Simulation summary

Within r²SCAN, Be2CdZnTe2Se2 [Cm] is found to have an electron effective mass m* of 0.19 m_e.